DFT results

1. GaVNbC (P-3m1): r²SCAN bulk modulus 181 GPa
2. Re2NaO2Cl6 (Immm): r²SCAN+rVV10 EFG Vzz (Na) -0.14 ×10²¹ V/m², EFG asymmetry parameter η at the Na site 0.40, magnitude of the Na quadrupole coupling constant 0.344 MHz, highest NQR transition frequency for Na 0.176 MHz, EFG Vzz (Re) -59.4 ×10²¹ V/m², EFG asymmetry parameter η at the Re site 0.15
3. MnMgGe (P4/nmm): r²SCAN unscreened intraband plasma energy 1.91 eV, lowest bare plasma energy over all polarisations 1.74 eV, lowest plasmon energy ħω_pl 15.76 eV, solar absorptivity of the opaque material 54 %, luminous transmittance of a 10 nm thick film 21 %, hyperbolic bandwidth 0.00 eV
4. C8H8N2Na2O14U (P-1): r²SCAN+U conduction-band effective mass along the [1−10] axis 2.4 m0
5. Pu2ThRb3Se6 (C2/m): r²SCAN+rVV10 Pu 5f electron count per atom (filled states) 5.6, occupied Pu 5f band centre relative to EF -0.89 eV, Se 4p electron count per atom (filled states) 4.7, occupied Se 4p band centre relative to EF -3.64 eV
6. PaMg2N3 (Immm): r²SCAN n-type DOS effective mass 3.2 m0, effective DOS Nc (T = 300 K) 1.4e+20 cm⁻³, energy difference between the first and second conduction bands 0.57 eV, effective mass of holes 0.74 m0, density of states effective mass of holes 1.7 m0, Nv at 300 K 5.6e+19 cm⁻³
7. Rh3ScLa2As4 (P-4m2): r²SCAN density of states at the Fermi level 0.42 per eV per atom
8. In9Co4Ti11 (Cmmm): r²SCAN ⟨V_Bader⟩(Ti) 12.2 Å^3, ⟨V_Bader⟩(Co) 17.7 Å^3, ⟨V_Bader⟩(In) 23.1 Å^3
9. Bi2Ca3Li3Sb (P-62m): HSE theoretical electronic band gap 1.4 eV
10. CrPd2Se6 (C2/m): r²SCAN+rVV10 volume scaling exponent of the magnetic moment 0.34, bulk modulus under hydrostatic loading 45.8 GPa
11. YCrTaO6 (P-31c): r²SCAN+U Curie point Tc 20 K, mean-field transition temperature TMF 26 K, Curie–Weiss temperature 26 K, spin wave (SW) bandwidth WSW 9.1 meV, spin-wave exchange stiffness D 31 meV Å², exchange constant A 0.23 pJ/m
12. Ca2Ni4RhGe3 (P-4m2): r²SCAN mean net atomic charge of Ca from Bader analysis 1.40 e, mean net atomic charge of Ni from Bader analysis -0.34 e, mean net atomic charge of Rh from Bader analysis -0.57 e, mean net atomic charge of Ge from Bader analysis -0.30 e
13. InNi5Sb (P4/mmm): r²SCAN Fermi-level density of states g(EF) in the presence of SOC 0.28 per eV per atom
14. Ag2Zn3Al7 (P2/m): r²SCAN Ag–Zn nearest-neighbor distance 2.68 Å, Ag–Al nearest-neighbor distance 2.70 Å, Zn–Al nearest-neighbor distance 2.72 Å
15. RuSe2 (Pnnm): r²SCAN elastic stiffness constant C44 65.3 GPa, elastic stiffness constant C55 109 GPa, elastic stiffness constant C66 112 GPa
16. FeNF2 (C2/m): r²SCAN+U+rVV10 ⟨V_Bader⟩(Fe) 10.4 Å^3, ⟨V_Bader⟩(N) 17.4 Å^3, ⟨V_Bader⟩(F) 14.8 Å^3